DFT results

compound & space group & system & method & remark & result \\
\hline
Si-H bond cleavage in SiH$_2$(SiH$_3$)-H (Si cluster model) by aqueous F⁻ & - & extra explicit waters: 3, etchant: 1 M, mechanism: associative & r2SCAN-D4/SMD//B3LYP-D4 & this method missed its lab check & relative Gibbs energy of the pre-reactive complex (25 °C, separated reactants as zero) 28.4 kJ/mol; ΔG of TS1 for Si-F bond formation at 25 °C with respect to the separate reactants 60.3 kJ/mol; Gibbs free energy of the intermediate (adduct) relative to the separated reactants at 25 °C 56.9 kJ/mol; G$_{rel}$ of the second TS (Si–H bond rupture with H transfer, 25 °C, zero at the isolated reactants) 96.3 kJ/mol; free energy of the product complex with respect to the isolated reactants at 25 °C -13.0 kJ/mol \\
(101)-oriented alpha-cristobalite SiO$_2$ with 4.9 Q3 Si-OH surface sites per nm² & - & band of the O-H stretch of hydrogen-bonded OH bonded to Hf and Si (one mode per cell) at the reacting site before the step O-HfCl3* + N2H4 → O-HfCl2(NHNH2)* + HCl (earlier: HfCl4 binds at O-H and loses Cl as HCl), supercell cross-section 1.6 nm² & r2SCAN+rVV10 & not checked against measurements & surface-normal component of the infrared intensity per cell 0.1 km/mol \\
clean AlN(10$\bar{1}$0) surface & - & recoil ejection of N from the surface, nitrogen at a depth of 0.84 Å from the slab's highest atom, attached through 4 N–Al bonds, recoiling perpendicularly outward, 0 K, 0.93 nm² cell & RPBE on r2SCAN geometries & not checked against measurements & rigid dissociation energy for loss of neutral N (no atoms relaxed) 9.38 eV \\
ZnInGaO4 & R3m & Bi on Ga's site & DD-RSH-CAM & spin-orbit coupling matters here, and is left out; the host's gap may be too wide & double donor level (1+/2+) above E$_v$ 2.37 eV; double donor level (1+/2+) below E$_c$ 2.10 eV; donor level (0/1+) above E$_v$ 2.68 eV; donor level (0/1+) below E$_c$ 1.79 eV \\
removal of one chlorine atom from an isolated AuCl(CO) molecule to leave Au(CO) & - & - & PBE0-D3(BJ)//ωB97X-D3(BJ) & not checked against measurements & bond strength (BDE, 0 K) 4.61 eV \\
m-HfO$_2$ & - & $\mathrm{F_{O}}$-$\mathrm{Vac_{O}}$ associate, on O bonded to 4 Hf at 2.20 Å on average and O bonded to 3 Hf at 2.08 Å on average, magnetization 0 μB per cell at charge +1 and 1 μB per cell at charge 0 & DD-r2SCAN & such values missed their lab check & E(q = +1, R$_{eq}$ of q = 0) − E(q = +1, R$_{eq}$ of q = +1) 0.90 eV; Huang-Rhys parameter for charge state +1, from the relaxed geometry of charge state 0 25; 1D effective phonon energy ħΩ, charge +1, +1/0 CCD 29 meV; E(q = 0, R$_{eq}$ of q = +1) − E(q = 0, R$_{eq}$ of q = 0) 0.82 eV; Huang-Rhys parameter for charge state 0, from the relaxed geometry of charge state +1 22; 1D effective phonon energy ħΩ, charge 0, +1/0 CCD 28 meV \\
substitutional Al on the Ru site in amorphous Ru$_{80}$P$_{20}$ & - & mean value over the sites sampled & RPBE on r2SCAN geometries & the same calculation in r2SCAN missed its lab check; a learned potential made the glass; sites were chosen for an easy hop of the host's atom & activation energy offset from ruthenium self-diffusion by vacancy hopping (migration energy difference minus vacancy binding energy) -0.63 eV \\
amorphous Si$_3$N$_4$, surface groups: 4.3 NH$_2$/nm² + 4.3 NH/nm² & - & reaction N-H* + SiH(NMe2)3 → N-SiH(NMe2)2* + HNMe2 (SiH(NMe2)3 = tris(dimethylamino)silane), 1.16 nm² surface unit cell, gas-phase pressure of 10 Pa & transition-state theory on optB88-vdW//r2SCAN+rVV10 & r2SCAN+rVV10 missed its lab check on sticking probabilities; its edge-sharing tetrahedra may be unusually reactive; one patch of a glass that a learned potential made; the adsorbed and transition states count from slightly different forms of the surface; the slab has a lower form & Arrhenius activation energy at 250 °C, relative to the adsorbed state 1.21 eV; decadic logarithm of the rate coefficient in s⁻¹ for reaction out of the adsorbed state at 250 °C -0.1 \\
(100) crystal plane of beta-phase ZrF$_4$, as a surface & - & reaction Zr(hfac)4* → Zr vacancy + Zr(hfac)4(g) at a top Zr atom (originally bonded to 6 F), 1.54 nm^2 surface supercell & RPBE//r2SCAN+rVV10 & not checked against measurements; a state may be metastable; crowded by its periodic images & energy to desorb the etch product -2.18 eV \\
germanium-doped β-Ga$_2$O$_3$ (C2/m) at a doping level of 9.5×10²⁰ cm⁻³ (2.5% of the gallium sites) & - & ordered array of neutral impurities, 4 nearest-neighbor O, pure host's r2SCAN lattice, local symmetry C$_s$, spin-orbit coupling neglected & LAK on r2SCAN geometries & the same calculation in HSE06 missed its lab check; another form is close in energy, and other methods may prefer it & optical mass for E ∥ a in the rigid-band model of the undoped crystal at matched electron density 0.436 m₀; b-axis optical mass m*$_{opt}$ (undoped host, rigid bands, same electron concentration) 0.425 m₀; optical effective mass perpendicular to the ab plane of the undoped host in the rigid-band approximation at the same electron concentration 0.419 m₀ \\
the reaction cyclo[C(CH2CH3)(SiI2)CHCHCHCH]* → (EtCp)* + SiI2* on Ni-terminated δ-Ni2Si(100) (axes b < a < c) & - & - & r2SCAN+rVV10//rev-vdW-DF2 & not checked against measurements; a bond is so stretched that an adsorbate may be little more than its pieces & reaction energy for separately adsorbed reactants and products -0.59 eV \\
reaction Co(CO)3(NO)(g) → Co(s) + CO2(g) + 2 CO(g) + 1/2 N2(g) & - & - & ωB97M(2) with measured sublimation enthalpies & the same calculation in ωB97M-V missed its lab check & Δ$_r$H(298 K) 0.40 eV \\
H-covered AlN(0001)-2×2 with N adatoms & - & neutral P atom on N's site, 1.00 nm² cell & RPBE//r2SCAN+rVV10 & r2SCAN+rVV10 missed its lab check & segregation energy from the sixth atomic layer to an adatom's place (negative if favourable) -3.47 eV; segregation energy from the sixth atomic layer to the second atomic layer (negative if favourable) -3.68 eV; segregation energy from the sixth atomic layer to the fourth atomic layer (negative if favourable) -0.31 eV \\
Ru(0001)-(1×1)-H with H in all fcc hollows & - & O atom (bonded to C) of intact adsorbed CO, coverage 0.99 × 10¹⁴ cm⁻² & r2SCAN on r2SCAN+rVV10 geometries & - & atoms-in-molecules (AIM) charge on O in the ground state -1.12 e; Bader charge on O in the core-hole state, including the charge of the hole -0.71 e; Bader electrons gained by the adsorbate upon core-hole creation (overestimates the charge transfer) 0.87 \\
gaseous FeO(OH)2⁺ & - & quartet, cation of: dihydroxooxoiron & ωB97X-D3(BJ) & a ground state's spin is unsure & length of the shortest bond between central Fe and ligand O 1.601 Å; max. central atom-ligand distance d(Fe-O) 1.688 Å; smallest angle subtended at iron by two bonded oxygen atoms 115 °; largest O–Fe–O bond angle 131 ° \\
4H-SiC & P6$_3$mc, hexagonal & $\mathrm{B_{C}}$-$\mathrm{O_{i}}$ associate, 4H polytype, charge +2, spin 1/2, on the quasi-cubic site of C, about Cs symmetry, nucleus: Si with 4 C at 1.85 to 1.89 Å, 4.46 Å from the atom with the most spin, mean of 2 alike & DD-PBE0 on HSE06 geometries & the isotropic part lacks core polarization & Fermi-contact hyperfine coupling a for silicon-29 -5.62 MHz; silicon-29 dipolar hyperfine coupling constant (A∥ − A$_{iso}$)/2 -2.27 MHz \\
reaction TaNBr* → TaN* + Br* on N-terminated ε-TaN(10-11) & - & - & optB88-vdW//rev-vdW-DF2 & the same calculation in rev-vdW-DF2 missed its lab check & forward barrier E$_a$,fwd, referenced to the adsorbed reactant 0.30 eV \\
Mo & Im$\bar{3}$m, cubic & stretched along [111], otherwise unconstrained & r2SCAN & past the first instability in r2SCAN & length of the most stretched Mo–Mo bond at 22.5% tensile strain 3.343 Å; length of the most stretched Mo–Mo bond at 25% tensile strain 3.411 Å; length of the most stretched Mo–Mo bond at 27.5% tensile strain 3.480 Å \\
amorphous In-Ga-Zn oxide (In:Ga:Zn = 3:1:2) & - & Ga atom (bonded to 5 O; 3.58 Å from the defect) at an O vacancy (charge 0; the missing O was bonded to 1 In, 1 Ga and 2 Zn; nearest metals In at 1.4 Å, Zn at 1.8 Å, Zn at 2.6 Å, Ga at 3.0 Å and Ga at 3.6 Å) & r2SCAN & such values missed their lab check; a learned potential made the glass & gallium-71 quadrupolar coupling C_Q -12.5 MHz; quadrupole asymmetry parameter η 0.78 \\
amorphous Al$_2$O$_3$ surface bearing 7.2 OH groups per nm² & - & reaction [CH3S]* + Mo(CO)6 → [CH3S]Mo(CO)5* + CO at a full inhibitor layer of methanethiol (bound by MeSH + OH* → CH3S* + H2O; 4.5 per nm²), less one molecule per cell,, 1.11 nm² surface unit cell, gas-phase pressure of 10 Pa & transition-state theory on HSE06-D3(BJ)//r2SCAN+rVV10 & not checked against measurements; an unconfirmed saddle; one patch of a glass that a learned potential made; the slab has a lower form; with estimated vibrations & log10 of the net turnover frequency in s⁻¹ at 150 °C, neglecting competing reactions -3.9; log10 of the net turnover frequency in s⁻¹ at 250 °C, neglecting competing reactions -3.2; log10 of the net turnover frequency in s⁻¹ at 350 °C, neglecting competing reactions -2.7 \\
interstitial O atom in the subsurface layers of the Al/Sc-terminated Al$_3$Sc(111) slab & - & oxygen overlayer of 4.6 atoms/nm² (4 per cell), most loosely bound atom at its most stable interstitial site 2.15–4.3 Å deep, others left adsorbed & BEEF-vdW on rescaled rev-vdW-DF2 geometries & the same calculation in rev-vdW-DF2 missed its lab check on pure metals & ΔE relative to on-surface O 1.64 eV \\
monoclinic Hf$_{0.5}$Zr$_{0.5}$O$_2$, space group P21/c, with Ti substituted on 3.12% of the cation sublattice & - & fully relaxed, single Zr$_{16}$Hf$_{15}$TiO$_{64}$ SQS & LDA & - & mean static relative permittivity at constant strain 19.0; lowest principal low-frequency permittivity at constant strain, electronic plus ionic 15.3; intermediate principal static κ at fixed strain 19.8; ε$_{max}$^S (static, largest principal value) 21.9 \\
cation-codoped polar orthorhombic Hf$_{0.5}$Zr$_{0.5}$O$_2$ containing Al (12.5% of cation sites) and W (6.25% of cation sites) & - & stress-free, one Hf$_{13}$Zr$_{13}$Al$_4$W$_2$O$_{64}$ SQS, monodomain, 1 = long axis, 3 = polarization direction with fluorite as the nonpolar reference & PBEsol & not checked against measurements & elastic constant C$_{44}$ 65 GPa; elastic constant C$_{55}$ 40 GPa; elastic constant C$_{66}$ 89 GPa \\
titanium silicide (Ti$_5$Si$_3$) & P6$_3$/mcm, hexagonal & exactly stoichiometric & r2SCAN + transition-state theory with r2SCAN vibrations & this method missed its lab check on diffusion in compounds; a lower path may exist; uses lower magnetic states in which it wasn't relaxed & E$_a$ of Ti net-transport diffusivity (not tracer) at 300 °C, ⊥ c 5.46 eV; base-10 logarithm of the in-plane (basal) diffusion coefficient of Ti for net transport rather than tracer motion, in cm²/s, at 100 °C -72.2; base-10 logarithm of the in-plane (basal) diffusion coefficient of Ti for net transport rather than tracer motion, in cm²/s, at 300 °C -46.4; base-10 logarithm of the in-plane (basal) diffusion coefficient of Ti for net transport rather than tracer motion, in cm²/s, at 400 °C -39.3; D$_0$,⟂c(Ti), net-transport diffusion coefficient, not tracer 40 cm²/s; activation volume for Ti diffusion perpendicular to the c axis, net transport rather than tracer 0.23 atomic volumes \\